Simulation summary

Within B2GP-PLYP-D3(BJ)//ωB97X-D3(BJ), the gas-phase dissociation tBu-amd → CH3CNC(CH3)3 + NtBu (parent molecule: the neutral radical of the N,N'-di-tert-butylacetamidinato ligand) (remark: not checked against measurements) is found to have a bond dissociation energy at 0 K of 2.96 eV.
Within r²SCAN-D4//ωB97X-D3(BJ), the reaction CClI<sub>3</sub>(g) → CClI<sub>2</sub>(g) + I(g) (remark: not checked against measurements) is found to have a bond dissociation energy at 0 K of 1.36 eV.